DFT results

crystal & space group & case & method & remark & result & experiment \\
\hline
nickel boride (Ni2B) & I4/mcm & (101) surface plane, t_film = 4.9 Å & PBE+rVV10L & - & calculated band gap 0.00 eV & bulk Ni2B (I4/mcm): band gap 0 eV (metallic, no gap) \\
cobalt nickel silicide (CoNiSi4) & R-3m & - & DFT (LDA) & - & density of states within about 0.2 eV of the Fermi level 0.175 states/eV per atom & - \\
Ge2BiSbTe5(010) surface & Cm & t_film = 9.3 Å & MACE-MPA-0 (machine-learned potential) & - & surface energy 0.14 J/m² & - \\
gallium aluminum arsenide (GaAl2As3) & P3m1 & (11-20) surface plane, t_film = 4.0 Å & DFT-r2SCAN & - & mean distance to the nearest neighbour 2.385 Å; distance between the film's outermost nuclei 2.457 Å; shortest distance between two atoms 2.382 Å & - \\
AlB2N2P & Imm2 & - & PBE+D3 & - & density of states within about 0.2 eV of the Fermi level 0.181 states/eV per atom & - \\
wurtzite MgTe(11-20) surface & - & t_film = 6.8 Å & r2SCAN+rVV10 & - & ionization potential 6.05 eV & - \\
Pb2Sn2SO3 & - & 2D sheet & rSCAN & - & ionization potential 4.72 eV & - \\
CaPbF4 & P21/m & (010) surface, 5.6 Å film & DFT-PBEsol & - & mean distance to the nearest neighbour 2.275 Å; distance between the film's outermost nuclei 4.751 Å; shortest distance between two atoms 2.134 Å & - \\
Cs2LiGaH6 & P-3m1 & - & DFT (LDA) & - & energy of formation -0.32 eV per atom & - \\
ordered Hf0.75Zr0.25O2 & Amm2 & - & DFT-PBEsol & - & calculated widest gap near the Fermi level 4.408 eV; calculated gap between filled and empty levels 4.408 eV & - \\
TiSe & Pnma & (001) surface, 9.3 Å film & DFT-PBEsol & - & surface energy 1.28 J/m² & - \\
ordered LaAl1.5In0.5 & Pmm2 & - & DFT-PBE & - & density of states within about 0.4 eV of the Fermi level 0.536 states/eV per atom & - \\
scandium cobalt carbide (Sc3CoC4) & Immm & (100) surface plane, t_film = 5.1 Å & PET-OMat-S (machine-learned potential) & - & surface energy 1.77 J/m² & - \\
In-Mo compound InMo & Pm-3m & - & PET-OMat-S (machine-learned potential) & - & volume 18.2 Å³ per atom & - \\
barium calcium titanium oxide (BaCaTi2O6) & P4/mmm & - & PBEsol+U & doubtful: it includes the strain energy of another functional's geometry & energy of mixing from BaTiO3 and CaTiO3 in the Pm-3m structure 9.331 meV/atom & - \\
rock-salt PbSe(001) surface & - & t_film = 9.2 Å & DFT-PBEsol & - & ionization potential 4.43 eV & - \\
BaSrHfTiO6 & Cm & - & DFT-PBE & - & density 6.671 g/cm³; mean distance to the nearest neighbour 2.177 Å; lattice constant a 10.00 Å; lattice constant b 5.776 Å; lattice constant c 5.776 Å; β of the conventional cell 125.3 ° & - \\
Mg3Sn & - & (0001) film, about 13 Å thick, with Cd for the outermost Mg & PW91 & - & calculated band gap 0.00 eV & - \\
Hg2SeTe & P3m1 & (11-20) surface, 8.9 Å film & DFT-PBEsol & - & calculated band gap 0.76 eV & - \\
nickel vanadium telluride (NiVTe4) & P21/m & (010) surface plane, t_film = 5.4 Å & DFT-PBEsol & - & surface energy 0.56 J/m² & - \\
rhenium cobalt boride (ReCoB) & - & slab cut parallel to the (100) plane, roughly 8 angstroms thick & DFT (LDA) & - & work function 5.38 eV & - \\
titanium vanadium nitride (Ti2VN3) & I4/mmm & (001) surface plane, t_film = 12.5 Å & DFT-r2SCAN & - & density of states within about 0.2 eV of the Fermi level 0.510 states/eV per atom & - \\
ordered In0.5Ga0.5Se & - & 2D sheet & PBE0@PBE & - & ionization potential 6.67 eV & - \\
lutetium aluminum oxide (LuAlO3) & R3c & Cd_Al defect, 25% Cd doping & DFT-r2SCAN & - & lattice constant a 5.325 Å; lattice constant c 13.71 Å; mean distance from the doped site to its 6 nearest neighbours 2.221 Å; change in volume per atom 12.36 % & - \\
Cu3Au-type PtCu3(111) surface & - & t_film = 6.5 Å & DFT-r2SCAN & - & surface energy 1.64 J/m² & - \\
titanium nickel germanide (TiNiGe2) & Pmn21 & - & DFT-PBEsol & - & density of states within about 0.2 eV of the Fermi level 0.421 states/eV per atom; shear modulus (Hill average) 42.08 GPa; Young's modulus (Hill average) 112.6 GPa & - \\
TiAl2 & Cmmm & (010) surface, 12.1 Å film & DFT-PBEsol & - & work function 4.33 eV & - \\
AuSbTe2(11-20) surface & R3m & t_film = 6.2 Å & DFT-PBEsol & - & density of states within about 0.2 eV of the Fermi level 0.470 states/eV per atom & - \\
WMoS3Se & P3m1 & Re_Mo defect, 1 in every 4 substituted & r2SCAN+D3(BJ) & - & lattice constant a 3.210 Å; lattice constant c 12.46 Å; mean distance from the doped site to its 6 nearest neighbours 2.388 Å; change in volume per atom 0.082 % & - \\
ordered ZnS0.5Se0.5(11-20) surface & R3m & t_film = 7.8 Å & DFT (LDA) & - & ionization potential 6.00 eV & - \\
wurtzite ZnS(10-10) surface & P63mc & t_film = 9.8 Å & PBE+D3(BJ) & - & electron affinity 3.59 eV & ZnS (phase not stated): electron affinity 3.8 eV \\
B1 LiCl & - & - & DFT (LDA) & - & bulk modulus 43 GPa & bulk modulus 31.53 GPa (298 K, adiabatic) \\